Compound; System; Theory; Remark; Result
shorted capacitor of polar (Pca21) Hf0.5Zr0.5O2 (001) on Ti-ended TiN(111) and under Mo(110); 8 cation planes thick, ordered alloy, rock-salt TiN and bcc Mo strained to fit the film, abrupt single-domain model, polarization counted from cubic fluorite; r2SCAN+rVV10; not checked against measurements; "difference between the polarities in the two interfaces' mean electron barrier (polarized up minus down) 0.39 eV; energy difference between the polarities (polarized up minus down) -0.62 J/m²; voltage on the top electrode that makes both polarities equally stable (to first order) 0.61 V"
the reaction Cu(hfac)2(g) + 8 HCHO(g) → Cu(s) + 3 C2H2(g) + 12 CO(g) + 12 HF(g); hfac: hexafluoroacetylacetonate; RPBE//rev-vdW-DF2; this method missed its lab check, putting depositions too far uphill; "electronic reaction energy 3.63 eV; reaction free energy with each gas at 1 bar (200 °C) -10.59 eV; reaction free energy with each gas at 1 bar (300 °C) -13.33 eV; reaction free energy with each gas at 1 bar (400 °C) -16.08 eV"